First-principles data

[r2SCAN] LaGdV₂O₈ (I-4m2): mean Bader charge (La) = 2.25 e, mean Bader charge (Gd) = 2.27 e, mean Bader charge (V) = 2.26 e, mean Bader charge (O) = -1.13 e
[r2SCAN] Y₃ScC₂Te₂ (P3m1): wavelength (dip in reflectance) = 440 nm, reflectance (dip in reflectance) = 27 %